When Ca2LaRuO6 in P2_1/c is calculated with r2SCAN shifted to the HSE06 gap, the RI at 589 nm (vibration direction 62° from a) is 2.29, the refractive index along the b axis at 589 nm is 2.35 and the refractive index (589 nm, 27° from c) is 2.37.